Computed values

The initial uptake of HfCl4 after the inhibitor butylphosphonic acid (100 Pa; a full layer wherever it stays) on Cu2O(100) with 5.6 bridging OH per nm² (a model of copper's native oxide) versus amorphous SiO2 with 4.1 OH per nm² (precursor at 10 Pa) was studied in transition-state theory on rev-vdW-DF2//r2SCAN+rVV10 (no better than guessing on published processes) (remark: this method missed its lab check on sticking probabilities; first steps on ideal surfaces, not a film's selectivity; one patch of a glass that a learned potential made; the slab has a lower form; this approach missed its lab check on selectivity; uptake on SiO2 may be too high; uptake on oxidised Cu may be too low), where its log₁₀ of the uptake-rate ratio of oxidized Cu to SiO2 at 150 °C equals -54.9, its log₁₀ of the uptake-rate ratio of oxidized Cu to SiO2 at 250 °C equals -45.2 and its log₁₀ of the uptake-rate ratio of oxidized Cu to SiO2 at 350 °C equals -38.5.